Calculated properties

compound  system  theory  remark  shortest bond from adsorbate N to surface Al [Å]  C-H bond length within the adsorbate [Å]  C-N bond length within the adsorbate [Å]
N(CH3)2 adsorbed on the Al/Rh-terminated (110) surface of RhAl precovered with Al at 15.8 nm⁻²  in-plane cell area 1.01 nm²  rev-vdW-DF2  the surface itself rearranges  2.00  1.10  1.48